Computed values

L12 AuCu3 (Pm-3m, cubic) was studied in PBEsol, where its mean density of states in a window of roughly ±0.2 eV centred on E_F equals 0.289 states/eV per atom, its modulus of rigidity (Hill average) equals 54.71 GPa, its aggregate Young's modulus Y (VRH) equals 148.1 GPa, its elastic tensor component C11 equals 210.9 GPa, its elastic tensor component C12 equals 146.8 GPa and its elastic tensor component C44 equals 78.24 GPa. Measurements on it find a C11 of 190.7 GPa (fcc, single crystal, ordered), a C12 of 138.3 GPa (fcc, single crystal, ordered) and a C44 of 66.3 GPa (single crystal). Measurements on AuCu3 (fcc, Fm-3m) find a Young's modulus of 114.74 GPa (polycrystal).
Within r2SCAN-L, Sc6In2N (Fm-3m) is found to have a mean density of states in a window of roughly ±0.2 eV centred on E_F of 1.028 states/eV per atom.
hexagonal NScZr (P-6m2, hexagonal) was studied in rMS-RPBEl, where its mean density of states in a window of roughly ±0.2 eV centred on E_F equals 0.361 states/eV per atom.
Within PBEsol+SOC, rock-salt yttrium monoselenide (-0.8% [001] uniaxial strain) is found to have a mean density of states in a window of roughly ±0.2 eV centred on E_F of 0.511 states/eV per atom and a mean magnitude of the group velocity on the Fermi surface of 8.179 10⁵ m/s.
Within r²SCAN, rhombohedral Ni5Zn (R32, rhombohedral) is found to have a mean density of states in a window of roughly ±0.2 eV centred on E_F of 1.266 states/eV per atom, a near-E_F spin polarization of -71.66 %, a maximum local spin moment of 0.637 μB and a total energy with respect to the Cmmm structure of 37.73 meV/atom.
cubic IrLu2Ru (Fm-3m, cubic) (lattice fixed to that of Sc2RuIr) was studied in r²SCAN, where its mean density of states in a window of roughly ±0.2 eV centred on E_F equals 0.351 states/eV per atom, its mean magnitude of the group velocity on the Fermi surface equals 9.212 10⁵ m/s, its modulus of rigidity (Hill average) equals 99.18 GPa, its aggregate Young's modulus Y (VRH) equals 261.2 GPa, its elastic tensor component C11 equals 366.4 GPa and its elastic tensor component C12 equals 172.8 GPa.
Within LDA, tetragonal Co2Ga2HfIr2Ti (P-4m2, tetragonal) (lattice fixed to that of HfMnIr2Co2Ga2) is found to have a mean density of states in a window of roughly ±0.2 eV centred on E_F of 0.596 states/eV per atom and a maximum local spin moment of 0.000 μB.
Within HSE06, ScB2 (Cmcm) is found to have a mean density of states in a window of roughly ±0.2 eV centred on E_F of 0.393 states/eV per atom.
orthorhombic CGeSi (Ima2, orthorhombic) (at a pressure of 4.5 GPa) was studied in LDA, where its mean density of states in a window of roughly ±0.2 eV centred on E_F equals 0.381 states/eV per atom.
tetragonal EuPd2Si2 (P4/nmm, tetragonal) was studied in r2SCAN+SOC, where its mean density of states in a window of roughly ±0.2 eV centred on E_F equals 1.096 states/eV per atom, its maximum local spin moment equals 6.358 μB and its maximum absolute site-resolved orbital moment m_orb equals 0.456 μB.
Within MGGAC, tetragonal Co2HfRu2Sc2Ti (P4mm, tetragonal) is found to have a mean density of states in a window of roughly ±0.2 eV centred on E_F of 0.381 states/eV per atom, a near-E_F spin polarization of 38.76 % and a maximum local spin moment of 1.308 μB.
rhombohedral La2NiO6V (R-3, rhombohedral) (at a pressure of 3 GPa) was studied in PBEsol, where its mean density of states in a window of roughly ±0.2 eV centred on E_F equals 0.488 states/eV per atom, its near-E_F spin polarization equals -99.91 % and its maximum local spin moment equals 1.387 μB.
Within optB88-vdW, V7Mo2 (C2/m) is found to have a mean density of states in a window of roughly ±0.2 eV centred on E_F of 1.397 states/eV per atom.
Within LDA, orthorhombic Ni2Zn (Immm, orthorhombic) is found to have a mean density of states in a window of roughly ±0.2 eV centred on E_F of 1.118 states/eV per atom and a mean magnitude of the group velocity on the Fermi surface of 2.595 10⁵ m/s.
NiPd4In (Cmmm) (at 3 GPa) was studied in PBEsol, where its mean density of states in a window of roughly ±0.2 eV centred on E_F equals 0.935 states/eV per atom, its near-E_F spin polarization equals -35.75 % and its maximum local spin moment equals 0.409 μB.
rhombohedral Nb3Pb2Ti3 (R32, rhombohedral) (lattice fixed to that of Ti3Nb3Pt2) was studied in PBEsol+SOC, where its mean density of states in a window of roughly ±0.2 eV centred on E_F equals 1.417 states/eV per atom.
Within LDA+SOC, tetragonal GaRh3 (I4/mmm, tetragonal) is found to have a mean density of states in a window of roughly ±0.2 eV centred on E_F of 0.820 states/eV per atom.
monoclinic As4ReRh3 (Pm, monoclinic) (-2% equibiaxial strain in (001)) was studied in r2SCAN+SOC, where its mean density of states in a window of roughly ±0.2 eV centred on E_F equals 0.446 states/eV per atom.
Within PBEsol, cubic BaBi2 (Fd-3m, cubic) is found to have a mean density of states in a window of roughly ±0.2 eV centred on E_F of 0.609 states/eV per atom.
Within PBEsol, CrIr3 (Pm-3m) (-0.75% uniaxial strain along [111]) is found to have a mean density of states in a window of roughly ±0.2 eV centred on E_F of 0.700 states/eV per atom, a mean magnitude of the group velocity on the Fermi surface of 5.868 10⁵ m/s, a near-E_F spin polarization of 39.99 %, a maximum local spin moment of 1.582 μB, a strain energy E_s of 1.696 meV/atom and a uniaxial stress (+ tensile, − compressive) of -5.259 GPa.
cubic Ga2Lu6N (Fm-3m, cubic) was studied in mTASK, where its mean density of states in a window of roughly ±0.2 eV centred on E_F equals 0.781 states/eV per atom.
Within PBEsol, monoclinic Au4Mg3Zr2 (C2/m, monoclinic) (lattice fixed to that of Zr2Au4Zn3) is found to have a mean density of states in a window of roughly ±0.2 eV centred on E_F of 0.532 states/eV per atom.
Within BEEF-vdW, tetragonal IrNiSi (P4/nmm, tetragonal) is found to have a mean density of states in a window of roughly ±0.2 eV centred on E_F of 0.822 states/eV per atom.
Within PBEsol+SOC, MnCoPd2Ni2 (P2/m) is found to have a mean density of states in a window of roughly ±0.2 eV centred on E_F of 1.133 states/eV per atom, a maximum local spin moment of 3.231 μB and a maximum absolute site-resolved orbital moment m_orb of 0.074 μB.
orthorhombic AuBa2Ca (Pmmn, orthorhombic) (-2.4% equibiaxial strain in (100)) was studied in LDA, where its mean density of states in a window of roughly ±0.2 eV centred on E_F equals 1.122 states/eV per atom.
Within LDA, orthorhombic SiSnTa3 (Cmmm, orthorhombic) (remark: doubtful) is found to have a mean density of states in a window of roughly ±0.2 eV centred on E_F of 0.572 states/eV per atom.
Within GFN1-xTB (tight binding), 1T-niobium diselenide (P-3m1, trigonal) is found to have a mean density of states in a window of roughly ±0.2 eV centred on E_F of 1.212 states/eV per atom and a mean magnitude of the group velocity on the Fermi surface of 2.055 10⁵ m/s.
tetragonal dicalcium manganate (I4/mmm, tetragonal) (lattice fixed to that of Ca2TaO4) was studied in LDA, where its mean density of states in a window of roughly ±0.2 eV centred on E_F equals 0.361 states/eV per atom, its near-E_F spin polarization equals 95.58 % and its maximum local spin moment equals 2.712 μB. Experiment gives unstrained Ca2MnO4 (tetragonal, I4/mmm) an ordered moment of 2 μB (for Mn, 4.2 K).
Within r²SCAN, tetragonal Cl6GaRb2Tl (P4/mmm, tetragonal) is found to have a mean density of states in a window of roughly ±0.2 eV centred on E_F of 0.155 states/eV per atom.
PuGa2 (P6/mmm) (+0.75% biaxial strain in the (11-20) plane) was studied in WC, where its mean density of states in a window of roughly ±0.2 eV centred on E_F equals 1.930 states/eV per atom, its mean magnitude of the group velocity on the Fermi surface equals 1.474 10⁵ m/s, its near-E_F spin polarization equals 68.77 % and its maximum local spin moment equals 4.980 μB.
LiAu2F6 (P321) (on the lattice of LiCu2F6) was studied in PBEsol+D3(BJ), where its mean density of states in a window of roughly ±0.2 eV centred on E_F equals 0.386 states/eV per atom.
Within SCAN+rVV10, hexagonal In2Lu (P6/mmm, hexagonal) is found to have a mean density of states in a window of roughly ±0.2 eV centred on E_F of 0.361 states/eV per atom and a mean magnitude of the group velocity on the Fermi surface of 7.038 10⁵ m/s.